Relaxed structures from a DFT study of Si3Ge (P-4m2) with V on 2.08% of the Si sites (7.5×10²⁰ cm⁻³); ordered alloy, periodic array of neutral dopants, site beside 2 Si and 2 Ge, at the undoped r2SCAN lattice

They can include metastable forms, forms that only their symmetry keeps from distorting, and reference structures, such as a clean host or a free molecule. Many lattices were held, and may come from another functional.

A doped cell (16 Ge, 47 Si and 1 V atoms, net moment 1.1 μB), relaxed in r2SCAN on the undoped crystal's lattice:
64
Lattice="0 0 -10.9852 7.7711 7.7711 5.4926 7.7711 -7.7711 -5.4926" pbc="T T T"
Si 7.701 -5.828 -15.1
Si 5.827 -3.891 -12.388
Si 9.714 -3.815 -12.364
Ge 3.887 -3.884 -10.985
Ge 7.761 -3.88 -10.975
Si 7.773 -5.828 -9.582
Si 3.88 -1.944 -9.583
Si 7.764 -1.935 -9.575
Si 11.663 -1.935 -9.575
Si 3.956 1.943 -9.607
Si 7.79 1.943 -9.581
Si 11.638 1.943 -9.581
Si 5.83 -5.828 -8.239
Si 5.82 -1.934 -8.239
Si 9.714 -1.944 -8.239
V 1.943 1.943 -8.239
Si 5.862 1.943 -8.243
Si 9.714 1.943 -8.235
Si 13.566 1.943 -8.243
Si 5.821 -3.879 -6.902
Si 9.714 -3.888 -6.895
Si 1.943 -0.07 -6.871
Si 5.83 0.005 -6.895
Si 9.714 -0.001 -6.893
Si 13.598 0.005 -6.895
Si 5.83 3.88 -6.895
Si 9.714 3.886 -6.893
Ge 7.765 -3.875 -5.502
Ge 11.662 -3.875 -5.502
Ge 3.896 -0.006 -5.483
Ge 7.77 -0.002 -5.493
Ge 11.658 -0.002 -5.493
Ge 15.532 -0.006 -5.483
Ge 3.896 3.891 -5.483
Ge 7.77 3.887 -5.493
Si 3.892 -1.95 -4.083
Si 7.776 -1.941 -4.09
Si 11.651 -1.941 -4.09
Si 3.883 1.943 -4.09
Si 7.77 1.943 -4.092
Si 11.657 1.943 -4.092
Si 7.776 5.827 -4.09
Si 9.714 1.943 -2.75
Si 5.837 -1.952 -2.746
Si 1.943 -1.941 -2.746
Si 9.714 -1.909 -2.742
Si 1.943 1.943 -2.746
Si 5.827 1.943 -2.746
Si 5.837 5.837 -2.746
Si 9.714 5.795 -2.742
Si 1.943 0.002 -1.403
Si 5.836 -0.007 -1.41
Si 9.714 0.019 -1.404
Si 13.592 -0.007 -1.41
Si 5.836 3.892 -1.41
Si 9.714 3.867 -1.404
Ge 3.891 -0.01 -0.01
Ge 7.773 0.002 0
Ge 11.655 0.002 0
Ge 7.773 3.884 0
Ge 11.655 3.884 0
Si 7.764 5.821 1.41
Si 5.82 5.82 2.746
Ge 7.765 7.761 5.483

A doped cell (16 Ge, 47 Si and 1 V atoms, net moment 1.1 μB), relaxed in r2SCAN on the undoped crystal's lattice:
64
Lattice="0 0 -10.9852 7.7711 7.7711 5.4926 7.7711 -7.7711 -5.4926" pbc="T T T"
V 7.771 -5.841 -15.045
Si 5.821 -3.888 -12.369
Si 9.721 -3.888 -12.369
Ge 7.771 -3.903 -10.977
Ge 3.886 -0.009 -10.979
Ge 7.771 -0.014 -10.978
Ge 11.656 -0.009 -10.979
Si 7.771 -5.841 -9.574
Si 7.771 -1.958 -9.575
Si 3.878 -1.945 -9.572
Si 11.664 -1.945 -9.572
Si 3.92 1.932 -9.576
Si 7.771 1.932 -9.58
Si 11.622 1.932 -9.576
Si 5.823 -1.948 -8.236
Si 9.719 -1.948 -8.236
Si 2.028 1.932 -8.195
Si 5.848 1.931 -8.233
Si 9.695 1.931 -8.233
Si 13.515 1.932 -8.195
Si 5.823 -3.892 -6.897
Si 9.72 -3.892 -6.897
Si 1.95 -0.019 -6.877
Si 5.829 -0.01 -6.887
Si 9.713 -0.01 -6.887
Si 13.593 -0.019 -6.877
Si 5.83 3.873 -6.887
Si 9.712 3.873 -6.887
Ge 7.771 -3.861 -5.503
Ge 3.893 -0.019 -5.475
Ge 7.771 0.001 -5.483
Ge 11.649 -0.019 -5.475
Ge 3.893 3.882 -5.475
Ge 7.771 3.86 -5.483
Ge 11.649 3.882 -5.475
Ge 7.771 7.725 -5.507
Si 3.893 -1.964 -4.08
Si 11.65 -1.964 -4.08
Si 7.771 -1.937 -4.085
Si 3.885 1.932 -4.081
Si 7.771 1.931 -4.077
Si 11.657 1.932 -4.081
Si 7.771 5.802 -4.088
Si 5.832 -1.955 -2.737
Si 9.71 -1.955 -2.737
Si 1.941 1.932 -2.739
Si 5.828 1.932 -2.736
Si 9.715 1.932 -2.736
Si 13.601 1.932 -2.739
Si 5.833 5.819 -2.738
Si 9.709 5.819 -2.738
Si 1.95 -0.016 -1.404
Si 5.828 -0.013 -1.395
Si 9.714 -0.013 -1.395
Si 13.593 -0.016 -1.404
Si 5.828 3.877 -1.396
Si 9.714 3.877 -1.396
Ge 3.886 3.871 0.005
Ge 7.771 3.876 0.007
Ge 11.656 3.871 0.005
Ge 7.771 7.762 0.008
Si 7.771 5.819 1.411
Si 5.823 5.811 2.749
Si 9.719 5.811 2.749

A doped cell (16 Ge, 47 Si and 1 V atoms, net moment 2.5 μB), relaxed in r2SCAN on the undoped crystal's lattice:
64
Lattice="0 0 -10.9852 7.7711 7.7711 5.4926 7.7711 -7.7711 -5.4926" pbc="T T T"
V 7.771 -5.828 -15.05
Si 5.813 -3.883 -12.368
Si 9.729 -3.883 -12.368
Ge 7.771 -7.768 -10.985
Ge 3.872 -3.869 -10.967
Ge 7.771 -3.889 -10.985
Ge 11.67 -3.869 -10.967
Si 7.771 -5.828 -9.583
Si 3.868 -1.921 -9.582
Si 7.771 -1.944 -9.585
Si 11.674 -1.921 -9.582
Si 3.906 1.943 -9.581
Si 7.771 1.943 -9.586
Si 11.636 1.943 -9.581
Si 5.816 -1.933 -8.256
Si 9.727 -1.933 -8.256
Si 5.829 -5.828 -8.244
Si 1.934 -1.933 -8.235
Si 2.032 1.943 -8.18
Si 5.843 1.943 -8.243
Si 9.699 1.943 -8.243
Si 13.51 1.943 -8.18
Si 5.829 -3.873 -6.919
Si 9.713 -3.873 -6.919
Si 1.958 -0.002 -6.876
Si 5.828 -0.001 -6.897
Si 9.714 -0.001 -6.897
Si 13.584 -0.002 -6.876
Si 5.828 3.886 -6.897
Si 9.714 3.886 -6.897
Ge 3.895 -3.894 -5.504
Ge 7.771 -3.85 -5.539
Ge 3.899 -0.016 -5.474
Ge 7.771 0.008 -5.49
Ge 11.643 -0.016 -5.474
Ge 7.771 3.878 -5.49
Si 3.903 -1.964 -4.089
Si 11.639 -1.964 -4.089
Si 7.771 -1.943 -4.102
Si 3.886 1.943 -4.091
Si 7.771 1.943 -4.089
Si 11.656 1.943 -4.091
Si 7.771 5.828 -4.102
Si 1.956 -1.953 -2.763
Si 13.587 -1.953 -2.763
Si 1.942 1.943 -2.751
Si 5.837 -1.953 -2.742
Si 9.705 -1.953 -2.742
Si 5.828 1.943 -2.744
Si 9.714 1.943 -2.744
Si 5.837 5.838 -2.742
Si 1.942 -0.013 -1.426
Si 5.826 -0.005 -1.405
Si 9.716 -0.005 -1.405
Si 13.6 -0.013 -1.426
Si 5.826 3.89 -1.405
Si 9.716 3.89 -1.405
Ge 3.877 0.008 -0.011
Ge 7.771 -0.001 -0.004
Ge 11.666 0.008 -0.011
Ge 3.877 3.877 -0.011
Ge 7.771 3.887 -0.004
Si 7.771 5.829 1.401
Ge 7.771 7.735 5.447

A doped cell (16 Ge, 47 Si and 1 V atoms, net moment 1 μB), relaxed in r2SCAN on the undoped crystal's lattice:
64
Lattice="0 0 -10.9852 7.7711 7.7711 5.4926 7.7711 -7.7711 -5.4926" pbc="T T T"
V 7.772 -5.82 -15.024
Si 5.814 -3.877 -12.362
Si 9.731 -3.877 -12.362
Ge 7.772 -7.765 -10.981
Ge 3.871 -3.869 -10.967
Ge 7.772 -3.886 -10.982
Si 7.772 -5.825 -9.583
Si 3.874 -1.923 -9.581
Si 7.772 -1.94 -9.586
Si 11.671 -1.923 -9.581
Si 3.909 1.944 -9.594
Si 7.772 1.945 -9.588
Si 11.635 1.945 -9.594
Si 5.825 -5.826 -8.251
Si 5.821 -1.931 -8.254
Si 9.723 -1.931 -8.254
Si 1.939 -1.928 -8.235
Si 13.605 -1.928 -8.235
Si 2.03 1.944 -8.181
Si 5.841 1.945 -8.24
Si 9.703 1.945 -8.24
Si 13.514 1.945 -8.18
Si 5.818 -3.876 -6.924
Si 9.727 -3.876 -6.924
Si 1.959 -0.005 -6.869
Si 5.829 -0.001 -6.897
Si 9.715 -0.001 -6.897
Si 13.585 -0.005 -6.869
Si 5.83 3.89 -6.896
Si 9.714 3.89 -6.896
Ge 7.773 -3.888 -5.553
Ge 7.772 -7.76 -5.549
Ge 3.89 -3.885 -5.504
Ge 3.901 -0.011 -5.475
Ge 7.772 -0.005 -5.492
Ge 11.643 -0.011 -5.474
Ge 3.902 3.902 -5.475
Ge 7.772 3.895 -5.491
Si 3.899 -1.957 -4.088
Si 7.772 -1.965 -4.093
Si 11.645 -1.957 -4.088
Si 3.893 1.945 -4.093
Si 7.772 1.945 -4.089
Si 11.651 1.945 -4.092
Si 7.772 5.856 -4.093
Si 1.952 -1.95 -2.761
Si 1.948 1.945 -2.759
Si 5.834 -1.954 -2.743
Si 9.711 -1.954 -2.743
Si 5.831 1.945 -2.745
Si 9.713 1.945 -2.745
Si 1.954 -0.005 -1.431
Si 5.832 -0.003 -1.408
Si 9.713 -0.003 -1.408
Si 13.59 -0.005 -1.431
Si 5.833 3.892 -1.408
Si 9.713 3.892 -1.408
Ge 3.884 0.004 -0.012
Ge 7.772 0.001 -0.003
Ge 11.661 0.004 -0.012
Ge 3.884 3.885 -0.011
Ge 7.773 3.889 -0.003
Si 7.772 5.831 1.399
Si 5.822 5.821 2.732
